HSE predicts that Sr2As2O2Se3 (space group C2/m) has a formation energy per atom of -1.5 eV atom⁻¹.

B1WC predicts that AuBa2N (space group R-3m) has a theoretical band gap of 1.2 eV.